Calculated properties

r2SCAN+rVV10 with PBEsol's Born charges and ε∞ gives the 8-formula-unit PbTiO3 perovskite supercell with 6 Zr substituted for Ti (one quasi-random cell, stress-free, space group Cc, pseudocubic axes a ≤ b ≤ c, single domain at 0 K and fixed strain) (remark: not checked against measurements; the cell is polar, so this may be a frozen ferroelectric's response) a differential permittivity along b averaged over fields from −1 to +1 MV/cm of 129, a b-axis induced polarization at E = 1 MV/cm (stiffer bias polarity) of 8.15 μC/cm2, a stored energy density at 1 MV/cm along the b axis for the stiffer field polarity of 3.82 J/cm³, an induced polarization ΔP at E = 1 MV/cm in the more polarizable sense of b of 14.52 μC/cm2 and an energy storage density at 1 MV/cm along b, in the softer direction of 8.44 J/cm³.
optB88-vdW on rev-vdW-DF2 geometries predicts that an ordered monolayer of the thiol C12H10S (R-SH → RS* + ½ H2, R = biphenyl-4-yl) on bare Al(111) substrate (4.15 molecules per nm², 2 per cell) (remark: not checked against measurements; a thicker slab binds a little more weakly) has an energy of reaction per attached molecule starting from the unfunctionalised substrate and the gas (negative if downhill) of -2.06 eV.
CCSD(T)//ωB97X-D3(BJ) gives the protonolysis channel of the gas-phase Ti(CH3)Cl3 + (CH3)3CNH2 reaction leading to Ti((CH3)3CNH)Cl3 + CH4 (remark: the same calculation in ωB97M-V missed its lab check on transition metals' reaction enthalpies) a heat of reaction ΔH at 298 K of -128.5 kJ mol⁻¹.
ωB97M-V//ωB97X-D3(BJ) predicts that the gas-phase dissociation CoCp(vtms)⁺ → Co(vtms) + Cp⁺ (vtms: vinyltrimethylsilane) (remark: not checked against measurements; a ground state's spin is unsure; spin-contaminated) has a ΔE of dissociation at 0 K of 5.92 eV.
r2SCAN ΔSCF predicts that an N atom (bonded to 6 Ti at 2.12 to 2.27 Å; 2.9 Å from the defect's centre; 2.2 Å into the electrode from the electrode's outer plane) at O on N's site (in the electrode's outer plane) in a stack of TiN(001)/a-ZrO2/TiN(001) (+5.2 O/nm²) (remark: atoms' shifts narrowly missed their lab check; one small model of the interface) has a N 1s core-level shift relative to the same atom in the defect-free structure of 0.07 eV.
r2SCAN+rVV10 on rev-vdW-DF2 geometries gives an ordered monolayer of the thiol C12H10S (R-SH → RS* + H*, R = biphenyl-4-yl, H* on a surface anion) on bare rutile TiO2(110) (3.49 molecules per nm², 2 per cell) (remark: not checked against measurements; sensitive to the slab's thickness) an energy of reaction per attached molecule starting from the unfunctionalised substrate and the gas (negative if downhill) of -1.44 eV.
r2SCAN+rVV10 predicts that the reaction CH3* → CH2* + H* (decomposition of an adsorbed fragment; the group's H moves to a surface Ge atom that is bonded to its site, and its C atom bonds to a surface Ge atom that is bonded to its site) at neighbouring atoms of two dimers in one row (Ge-CH3 and Ge-H) on otherwise adsorbate-free Ge(001)-(2×1) (2.56 nm² cell) has a product-state bond length of the newly formed H–Ge bond of 1.55 Å and a product-state bond length of the newly formed C–Ge bond of 2.02 Å.
HSE06-D3(BJ)//r2SCAN+rVV10 gives a neutral P atom on N's site in H/GaN(0001) (H on three top atoms in four, 1.05 nm² cell) (remark: r2SCAN+rVV10 missed its lab check; includes a rearrangement of the surface) a fourth-layer segregation energy, referenced to the sixth layer, negative if favourable of -0.28 eV.
r2SCAN+rVV10 predicts that Pd on Mo's site in 2H-MoSe2 [P63/mmc] (remark: the spin is unsure) has a number of singly occupied orbitals in the -1 charge state of 1 and an on-site magnetic moment of Pd in the -1 charge state, integrated over the PAW sphere of 0.05 Bohr magnetons.
rev-vdW-DF2 gives an ordered monolayer of the thiol C12H23F3S (R-SH → RS* + H*, R = 12,12,12-trifluorododecyl, H* on a surface anion) on bare wurtzite ZnO(10-10) (2.98 molecules per nm², 1 per cell) (remark: this kind of calculation missed its lab check; such tilts were far too large) an angle between the chain axis and the surface normal of 58 degrees.
HSE06 ΔSCF predicts that an N atom (bonded to 3 Si at 1.66 to 1.84 Å; 2.8 Å from the defect's centre; 0.9 Å into the amorphous Si3N4 from the interface) at an O vacancy (charge -2; 0.4 Å into the amorphous SiO2 from the interface) in a stack of layer of SiO2 on top of Si3N4 (remark: atoms' shifts narrowly missed their lab check; one small model of the interface; the carrier is trapped on other atoms nearby) has a N 1s XPS peak shift toward higher binding energy from the average position inside the amorphous Si3N4 before the defect is introduced of -2.08 eV.
collision-limit rate theory on r2SCAN-D4//ωB97X-D3(BJ) predicts that the gas-phase ligand exchange Hf(C2H5)2F2 + Zn(C2H5)2 → Hf(C2H5)3F + Zn(C2H5)F (remark: not checked against measurements; no saddle was found, and the real rate may be far lower; one step's saddle wasn't found in DFT) has a decadic logarithm of an upper limit on the reaction rate constant in cm³ per molecule per second at 100 °C in the high-pressure limit of -27.4, a decadic logarithm of an upper limit on the reaction rate constant in cm³ per molecule per second at 200 °C in the high-pressure limit of -23.7, a decadic logarithm of an upper limit on the reaction rate constant in cm³ per molecule per second at 300 °C in the high-pressure limit of -21.3 and a decadic logarithm of an upper limit on the reaction rate constant in cm³ per molecule per second at 400 °C in the high-pressure limit of -19.5.